Calculated properties

Crystal, System, Method, Remark, Result
(2×1)-reconstructed Ge(100) surface with each dimer atom capped by a single H, "etch step (*Ge)2(*GeH)GeH + H2O(g) + H2O(g) → (*Ge)2GeH(OH) + *GeH2 + H2O(g) (H2O breaking the Ge-Ge dimer bond, with a second H2O as the proton's relay), 1.28 nm² cell", rev-vdW-DF2//r²SCAN+rVV10, not checked against measurements, pre-reaction coadsorption energy of the two molecules (negative values indicate binding) -0.54 eV; relative energy of the separated products (separated reactants = 0) 0.09 eV; reaction energy before product desorption (relative to isolated reactants) -0.26 eV; desorption energy E_des of the volatile product 0.34 eV
α-cristobalite SiO2(101) with 4.9 Q3 silanols per nm², "etch step (*O)2SiF2 + HF(g) + H2O(g) → (*O)SiF3 + *OH + H2O(g) (HF breaking the Si-O back bond, with H2O as the proton's relay; once the site has reacted with 1 HF), 1.63 nm² cell", ωB97M-V//r²SCAN+rVV10 with a CCSD(T) cluster correction, not checked against measurements, "ΔE_co-ads of the two molecules prior to reaction (negative means binding) -1.09 eV; ΔE_r from isolated reactants to desorbed products -0.30 eV; ΔE from separated reactants to adsorbed products, prior to desorption -0.89 eV; desorption energy of the volatile product 0.59 eV"
Si3N4(0001) (β phase) covered by NH2 at 6.0 per nm² and NH at 6.0 per nm², "etch step (*N)SiF3 + HF(g) + NH3(g) → *NH + NH3(g) + SiF4(g) (HF breaking the last Si-N back bond, with NH3 as the proton's relay; once the site has reacted with 2 HF; the site also has a dative bond), 1.50 nm² cell", ωB97M-V//r²SCAN+rVV10, not checked against measurements; the reference surface relaxed to a lower form, "ΔE_co-ads of the two molecules prior to reaction (negative means binding) -1.16 eV; ΔE_r from isolated reactants to desorbed products -0.51 eV; ΔE from separated reactants to adsorbed products, prior to desorption -1.87 eV; total desorption energy of both gaseous products 1.36 eV"
"fluorinated rutile SnO2(110), with 4.7 terminal F and 4.7 bridging F per nm²", "etch step *SnF + *O + HF(g) + HF(g) → *SnF-F + *O-H + HF(g) (HF splitting its H-F bond over SnF and O, with a second HF as the proton's relay), 1.29 nm² cell", r²SCAN+rVV10, not checked against measurements; sensitive to the slab's thickness, pre-reaction coadsorption energy of the two molecules (negative values indicate binding) -0.99 eV
"Si(111), with one H on each top Si atom", "etch step (*Si)SiF3 + HF(g) + H2O(g) → *SiH + H2O(g) + SiF4(g) (HF breaking the last Si-Si back bond, with H2O as the proton's relay; once the site has reacted with 2 HF), 1.15 nm² cell", RPBE//r²SCAN+rVV10, not checked against measurements, "ΔE_co-ads of the two molecules prior to reaction (negative means binding) -0.27 eV; overall reaction energy at the most favorable site found, separated reactants to separated products -1.99 eV; ΔE from separated reactants to adsorbed products, prior to desorption -0.91 eV"
"Si0.5Ge0.5(100)-(2×1), with one H on each dimer atom", "etch step (*Ge)GeF3 + HF(g) + H2O(g) → *GeH + GeF4(g) + H2O(g) (HF breaking the last Ge-Ge back bond, with H2O as the proton's relay; once the site has reacted with 2 HF), 1.22 nm² cell", RPBE//r²SCAN+rVV10, not checked against measurements; one random arrangement of the alloy, "ΔE_co-ads of the two molecules prior to reaction (negative means binding) -0.31 eV; ΔE_r from isolated reactants to desorbed products -0.06 eV; ΔE from separated reactants to adsorbed products, prior to desorption 1.19 eV; total desorption energy of both gaseous products -1.25 eV"
aminated monoclinic HfO2(001) with bridging NH2 and OH densities of 3.8 and 3.8 nm⁻², "etch step *Hf + *OH + HCl(g) + H2O(g) → *Hf-Cl + H2O(g) + H2O(g) (HCl turning OH into H2O, with H2O as the proton's relay), 1.06 nm² cell", ωB97M-V//r²SCAN+rVV10, "not checked against measurements; the surface is metastable, as it has a lower form", "ΔE_co-ads of the two molecules prior to reaction (negative means binding) -0.71 eV; overall reaction energy at the most favorable site found, separated reactants to separated products 0.72 eV"
"GaN(0001), with three Cl for every four top Ga atoms", "etch step *GaCl + *N + HF(g) + H2O(g) → *GaCl-F + *N-H + H2O(g) (HF splitting its H-F bond over GaCl and N, with H2O as the proton's relay), at a site where one N atom starts bonded to Ga at 1.93, Ga at 1.94, Ga at 1.95, Ga at 1.98 Å, 1.05 nm² cell", RPBE//r²SCAN+rVV10, not checked against measurements; other bonds change too; the polar slab has an unscreened field, ΔE_co-ads of the two molecules prior to reaction (negative means binding) 0.19 eV